DFT-r2SCAN gives CaCu2Pd2Zn2 in Imm2, no. 44 an atomic volume of 15.6 Å³ per atom.